Calculated properties

According to DFT (LDA), Pb3CdS4 (space group Amm2) has a mean electron effective mass of 0.16 electron masses.

At the DFT-PBEsol level, GaO (space group Imm2) shows a mean electron effective mass of 0.23 electron masses.

According to DFT-PBEsol, half-Heusler TiPtGe (biaxial ε_∥ = +2.4%, (110) plane) (remark: doubtful) has a mean electron effective mass of 0.51 electron masses.

At the DFT-PBEsol level, BaSrCu2S2F2 (space group P4mm) shows a mean electron effective mass of 0.51 electron masses.

At the DFT-r2SCAN level, AlN (space group F-43m) (P = 6 GPa) shows a mean electron effective mass of 0.37 electron masses.

At the DFT-r2SCAN level, CsCuGeF6 (space group P312) shows a mean electron effective mass of 0.63 electron masses.

According to DFT-r2SCAN, CsBrCl2 (space group P63/mmc) has a mean electron effective mass of 1.90 electron masses.

According to DFT-HSE06, wurtzite ZnPo has a mean electron effective mass of 0.03 electron masses.

According to HISS, C6H7NSe3 (space group P21/m) has a mean electron effective mass of 1.39 electron masses.

At the DFT-PBEsol level, NaSnPO5 (space group C2/c) shows a mean electron effective mass of 0.49 electron masses.

According to DFT-PBEsol, InGa6P7 (space group I-4m2) (biaxial ε_∥ = +2%, (110) plane) (remark: doubtful) has a mean electron effective mass of 0.31 electron masses.

According to DFT-PBEsol, SiC2N4 (space group Pn-3m) (biaxial ε_∥ = +3%, (001) plane) has a mean electron effective mass of 0.77 electron masses.

At the DFT-HSE06 level, Ca2AlTaO6 (space group Fm-3m) (lattice parameters set to Sr2AlTaO6 values) shows a mean electron effective mass of 0.80 electron masses.

At the GLLB-SC level, Ba2HgSe2F2 (space group P-4m2) shows a mean electron effective mass of 0.37 electron masses.

According to DFT (LDA), CIn4Cl6O (space group R3m) has a mean electron effective mass of 0.98 electron masses.

At the v2-sregTM level, C10H6N4O4 (space group Fmmm) (remark: doubtful) shows a mean electron effective mass of 1.47 electron masses.

According to TM, 9R-BaSiO3 has a mean electron effective mass of 0.41 electron masses.

At the PBEsol+D3 level, CdIn4P4S (space group R3m) (+2% (0001) biaxial strain, out-of-plane dimension fixed) shows a mean electron effective mass of 0.04 electron masses.

According to DFT (LDA), CH7P7O4 (space group Pc) (at 4.5 GPa) (remark: doubtful) has a mean electron effective mass of 1.64 electron masses.

According to DFT-PBEsol, Cd4SnSe5 (space group I-4) has a mean electron effective mass of 0.89 electron masses.

According to HSE06+D3(BJ), C4H4I2HgN2 (space group C2/c) (lattice parameters set to C4H4Br2HgN2 values) has a mean electron effective mass of 1.17 electron masses.

At the r2SCAN-L level, PbCd2S3 (space group C2/c) shows a mean electron effective mass of 0.27 electron masses.

As measured, Ne (solid, Fm-3m) has an electron mass of 0.5 m_e (from Wannier series of Xe impurity, impurity exciton spectra). At the r2SCAN+D3(BJ) level, Ne (space group Im-3m) shows a mean electron effective mass of 0.76 electron masses.

According to DFT (LDA), KBa2BiO5 (space group Immm) (biaxial ε_∥ = -1.5%, (010) plane) has a mean electron effective mass of 0.63 electron masses.